Calculated properties

RPBE ΔSCF on r²SCAN+rVV10 geometries predicts that a W atom (in Cl2OW; bonded to O and 2 Cl, and to 3 Si and 3 Co of the surface) of reacted WOCl4 (split into Cl2OW (on Co and Si), Cl (on Si) and Cl (on Co and Si)) on uncovered (111) face of CoSi₂ with a terminal silicon–cobalt–silicon trilayer (adsorbate coverage of 0.91 per nm²) (remark: not checked against measurements; other products may be lower; less sure for a transition metal in a compound) has a ΔBE(W 4f7/2) vs. W bonded to O and 4 Cl in WOCl₄(g) (adsorbate-free surface work function added) of -5.48 eV. PBE0-D3(BJ)/SMD//B3LYP-D4 predicts that the aqueous oxidation of the Ge-Si bond of GeH(SiH3)(OH)-SiH3 (a cluster model of SiGe) by HO2⁻ (3 further explicit waters, etchant at 1 mol/L, multistep oxidation) (remark: this method missed its lab check; ωB97M-V's barriers for Ge and SiGe are far above those from measured etch rates) has a Δ‡G at 25 °C (greatest increase from the reactants or any preceding local minimum, counting those off the path) of 28.6 kJ/mol. rev-vdW-DF2 predicts that the dissociation of adsorbed Ir(CH₂CHCH₂)(CO)₃ to adsorbed Ir(CO)₃ and CH₂CHCH₂ on the Ir(211) surface with NH preadsorbed at a coverage of 7.7 nm⁻² (1.82 nm² surface supercell) (remark: this method missed its lab check on clean surfaces' barriers; the barrier may be far too high, as the path may not begin at the reactant's lowest pose) has a transition-state level on the energy profile, with the gas-phase reactant as zero of -2.06 eV and a ΔETS relative to the clean surface (gas-phase reference for both) of 1.71 eV. HSE06 (partly with r²SCAN force constants) + T-matrix and Boltzmann transport predicts that a H_O center in monoclinic zirconia in P2₁/c (threefold-coordinated O site, -1 charge state, free-carrier scattering neglected, defect concentration 1×10²⁰ cm⁻³) (remark: the same calculation in r2SCAN missed its lab check on dopants that give free carriers; the defect's scattering is probably a little low; the change in the bonds probably reaches beyond the atoms calculated; the host's anharmonic force constants fit less well than usual) has an average inverse relaxation time for phonon-defect scattering at 1.5 THz of 2.4 ns⁻¹, an average inverse relaxation time for phonon-defect scattering at 2 THz of 8.6 ns⁻¹, an average inverse relaxation time for phonon-defect scattering at 3 THz of 64 ns⁻¹, an average inverse relaxation time for phonon-defect scattering at 4 THz of 110 ns⁻¹, an average inverse relaxation time for phonon-defect scattering at 6 THz of 100 ns⁻¹ and an average inverse relaxation time for phonon-defect scattering at 8 THz of 110 ns⁻¹. HSE06 ΔSCF on r²SCAN geometries gives a random atom in In-Ga-O in the amorphous phase (In:Ga at. ratio 3:1) (pristine structure) (remark: not checked against measurements; a learned potential made the glass) a mean Ga 2p binding energy of 16 sites minus that of all Ga atoms in the defect-free film of -0.06 eV, a ΔBE(Ga 2p) relative to the Ga mean in the defect-free film (min of 16 sites) of -0.38 eV, a shift in Ga 2p core-electron binding energy (ΔCEBE) from the Ga average of the film without defects, maximum of 16 sites of 0.31 eV, a site-to-site variation (1σ) in the Ga 2p core-level shift across 16 sites of 0.23 eV, a ΔEB(Ga 2p) relative to the Ga average in the defect-free film (mean of the 9 sites coordinated to 4 O) of -0.05 eV and a ΔEB(Ga 2p) relative to the Ga average in the defect-free film (mean of the 6 sites coordinated to 5 O) of -0.07 eV. HSE06//r²SCAN+rVV10 gives 4H-SiC(112̄0) with 11.2 HF nm⁻² adsorbed on the initially clean surface (surface unit cell of 1.07 nm²) (remark: a rebuilt layer, which a real surface needn't reach; r2SCAN+rVV10 missed its lab check on level shifts) a surface-modification-induced change in vacuum level relative to the electrostatic potential at the slab center of 1.01 eV. r²SCAN+rVV10 gives P21/c Hf₀.₅Zr₀.₅O₂ co-doped with 12.5% Gd on the cation sublattice and 6.25% F on the anion sublattice (unstressed, disorder represented by a single Hf₁₄Zr₁₄Gd₄O₆₀F₄ quasirandom cell) (remark: not checked against measurements) an average high-frequency dielectric constant ε∞ of 4.53. RPBE on rescaled r²SCAN geometries predicts that Oᵢ migration in PtAl₂ (platinum dialuminide) in Fm3̄m (remark: not checked against measurements; the lowest interstitial has a host atom off its site, which may take a high barrier to reach; in the undisturbed crystal it would dissolve less, bind to vacancies more strongly and perhaps move faster; reaching this path from the most stable site may cost more) has a 3D migration energy barrier Em without zero-point correction of 0.67 eV and a 3D diffusion barrier with r2SCAN zero-point correction of 0.66 eV. DFT (r2SCAN) gives interstitial Ni in luzonite Ga3AlAs4 in P-43m (an ordered alloy) a net atomic charge of Ni from Bader analysis, defect charge state +1 of 0.04 e and a net atomic charge of Ni from Bader analysis, defect charge state 0 of -0.17 e. PBEsol on HSE06 geometries predicts that the Hᵢ-Ca_Al complex in wurtzite aluminum nitride (charge +1, spin 1/2, about C1 symmetry, nucleus: N with 4 Al at 1.86 to 1.90 Å, 2.8 Å from the atom with the most spin) has a ¹⁴N Fermi contact hyperfine constant of 2.18 MHz, a nitrogen-14 anisotropic hyperfine parameter (A∥ − a)/2 of 3.47 MHz, a ¹⁴N quadrupole coupling constant e²qQ/h of -0.11 MHz and a Voronoi spin population of the atom of 0.066 electrons. DFT (r2SCAN) predicts that the Rh(111)/Si-terminated 3C-SiC(111) coincidence interface containing Zn (A = 0.75 nm² per solute, coincidence lattice of 4:3 surface meshes, azimuthal rotation 30°, SiC strained by 0.7% and 0.7%) (remark: this method missed its lab check; an idealized interface, with no sites tried inside the SiC; the conductor would break within itself first) has a Rice-Wang change in work of separation per solute atom, solute on the Rh fracture surface (negative if embrittling) of -0.40 eV and a W_sep(segregated) − W_sep(clean), solute on the Rh free surface of -0.09 J m-2. PBEsol ΔSCF on r²SCAN+rVV10 geometries predicts that an F atom (bonded to 3 Co of the surface) of the adsorbed product of the step WF6 → WF5* + F* on adsorbate-free Co (0001) facet (adsorbate coverage of 1.19 per nm²) (remark: not checked against measurements; the product may have lower forms) has a F 1s binding energy shift relative to F bonded to W in gas-phase WF₆ (work function of the adsorbate-free surface added) of -4.38 eV. rev-vdW-DF2//r²SCAN+rVV10 predicts that the ligand transfer F* + BBr3 → Br* + BFBr2, which hands Br to a top Hf atom (originally bonded to 5 F and 1 O) on amorphous HfO₂ (6.7 F nm⁻²) (surface unit cell of 1.19 nm²) (remark: r2SCAN+rVV10 missed its lab check on barriers; a more strongly bound state lies off this path; no saddle was found; one patch of a glass that a learned potential made; the surface is metastable, as it has a lower form) has a max_(i<j) (Ej − Ei) along the reaction path, including desorption of 0.64 eV. binary-encounter-Bethe (BEB) theory on G0W0 levels//ωB97X-D3(BJ) predicts that gaseous SnH3(OH) (name: trihydrido(hydroxo)tin) (remark: not checked against measurements) has a σ_ion (total, electron impact, 12 eV) of 0.0927 Å², a σ_ion (total, electron impact, 15 eV) of 0.989 Å², a σ_ion (total, electron impact, 20 eV) of 2.69 Å², a σ_ion (total, electron impact, 30 eV) of 5.00 Å², a σ_ion (total, electron impact, 50 eV) of 6.73 Å² and a σ_ion (total, electron impact, 70 eV) of 7.04 Å². rev-vdW-DF2 predicts that outward diffusion of H at the Al-terminated γ-TiAl(110) surface (indices of the four-atom cell, the most weakly bound atom of an adsorbed layer of 10.2 H atoms/nm² (7 per cell), with the others left on the surface, from its most stable site 2.15 to 5 Å deep to that up to 2.15 Å deep) (remark: not checked against measurements) has an overall barrier height excluding zero-point energy of 0.54 eV, a zero-point energy correction to the barrier of 0.05 eV and a pre-exponential factor at 300 °C of 5.4e+12 s⁻¹. ωB97X-D3(BJ) gives the gas-phase reaction Cu[MeC(NMe)2] + NH₂ → Cu(CH₃NC(CH₂)NCH₃) + NH₃ (Me-amd: N,N'-dimethylacetamidinate) a reaction entropy ΔSr (298 K, 1 bar) of -7.5 J/(mol K) and a vibrational zero-point term in ΔrH of 3.8 kJ/mol.